r2SCAN+rVV10 gives KPrTe2 [R-3m] (remark: without LO-TO splitting) a highest Γ-point phonon frequency of 151 cm^-1.